First-principles data

Task: estimate the r2SCAN result for germanium interstitial in amorphous WSi2 (geometry-optimized from the largest cavities, site average) (remark: not checked against measurements; a learned potential made the glass).
Answer: formation energy in the Ge-rich limit (bulk Ge reference) 1.20 eV

Task: estimate the DD-PBE0 on HSE06 geometries result for Au_Zr in monoclinic ZrO2 (space group P21/c) (charge -2, spin 1/2, about C1 symmetry, nucleus: Zr with 7 O at 2.07 to 2.30 Å, 3.05 Å from the atom with the most spin) (remark: not checked against measurements).
Answer: ⁹¹Zr nuclear quadrupole coupling constant (NQCC) -20.6 MHz